GGA-PBEsol gives a (100)-oriented HfNb$_{2}$Ga$_{2}$ surface (space group P4/mbm) (7.0 Å thick) an electronic DOS in a window of about ±0.2 eV centered on the Fermi energy of 1.232 states/eV per atom.
HSE gives a (100)-oriented film of Sr$_{2}$IrO$_{3}$ (slab thickness of about 7 Å, indexed in the ordered cell, Ir atoms nearest the surface replaced with Cu) an electronic DOS in a window of about ±0.2 eV centered on the Fermi energy of 0.152 states/eV per atom.
r²SCAN predicts that a (100)-oriented GdCo$_{2}$B$_{2}$C surface (space group I4/mmm) (3.5 Å thick) has an electronic DOS in a window of about ±0.2 eV centered on the Fermi energy of 0.413 states/eV per atom, a spin polarization near E$_{F}$ of -2.96 % and a maximum atom-resolved spin moment of 6.770 Bohr magnetons.
HSE gives Ti$_{2}$MoAu (space group P4/mmm) an electronic DOS in a window of about ±0.2 eV centered on the Fermi energy of 0.622 states/eV per atom and a mean magnitude of the group velocity on the Fermi surface of 3.971 10⁵ m/s.
HSE predicts that Nb$_{2}$CuSi$_{2}$ (space group Immm) has an electronic DOS in a window of about ±0.2 eV centered on the Fermi energy of 0.357 states/eV per atom.
DFT-LDA gives a nanosheet of HfTa$_{2}$SnSe$_{8}$ (space group P2/m) (number of layers: 1) an electronic DOS in a window of about ±0.2 eV centered on the Fermi energy of 0.237 states/eV per atom.
HSE predicts that a (10$\bar{1}$0)-oriented Sc$_{3}$NiAl$_{3}$Si$_{2}$ surface (space group P$\bar{6}$2m) (5.7 Å thick) has an electronic DOS in a window of about ±0.2 eV centered on the Fermi energy of 0.319 states/eV per atom.
GGA-PBEsol gives a (001)-oriented PtSbAs surface (space group P2$_{1}$/c) (12.5 Å thick) an electronic DOS in a window of about ±0.2 eV centered on the Fermi energy of 0.276 states/eV per atom.
r²SCAN gives Hf2FeCu (space group Fm-3m) an electronic DOS in a window of about ±0.2 eV centered on the Fermi energy of 0.656 states/eV per atom, a mean magnitude of the group velocity on the Fermi surface of 3.933 10⁵ m/s, a spin polarization near E$_{F}$ of -5.55 % and a maximum atom-resolved spin moment of 1.506 Bohr magnetons.
HSE predicts that a (10$\bar{1}$1)-oriented Ni$_{6}$Ga$_{8}$Al surface (space group R$\bar{3}$) (11.1 Å thick) has an electronic DOS in a window of about ±0.2 eV centered on the Fermi energy of 0.320 states/eV per atom.
r2SCAN-L predicts that the (110) surface of ScTaRuFe (space group F-43m) (4.4 Å film) has an electronic DOS in a window of about ±0.2 eV centered on the Fermi energy of 1.141 states/eV per atom.
HSE gives V$_{2}$Pt (space group Fmmm) an electronic DOS in a window of about ±0.2 eV centered on the Fermi energy of 0.843 states/eV per atom and a mean magnitude of the group velocity on the Fermi surface of 4.115 10⁵ m/s.
r²SCAN predicts that a (110)-oriented Cr$_{2}$Rh$_{3}$Zn surface (space group P4/mmm) (8.5 Å thick) has an electronic DOS in a window of about ±0.2 eV centered on the Fermi energy of 0.892 states/eV per atom, a spin polarization near E$_{F}$ of 56.40 % and a maximum atom-resolved spin moment of 3.486 Bohr magnetons.
DFT-LDA predicts that a (11$\bar{2}$0) slab of palladium(II) selenide (PdSe) (space group R3m) (21.2 Å thick) has an electronic DOS in a window of about ±0.2 eV centered on the Fermi energy of 0.442 states/eV per atom.
HSE predicts that a (100)-oriented GdScGe surface (space group I4/mmm) (6.3 Å thick) has an electronic DOS in a window of about ±0.2 eV centered on the Fermi energy of 0.461 states/eV per atom, a spin polarization near E$_{F}$ of 47.04 % and a maximum atom-resolved spin moment of 7.487 Bohr magnetons.
GGA-PBEsol gives the (100) surface of tetragonal CrB (space group I41/amd) (4.3 Å film) an electronic DOS in a window of about ±0.2 eV centered on the Fermi energy of 0.880 states/eV per atom, a spin polarization near E$_{F}$ of 2.24 % and a maximum atom-resolved spin moment of 1.002 Bohr magnetons.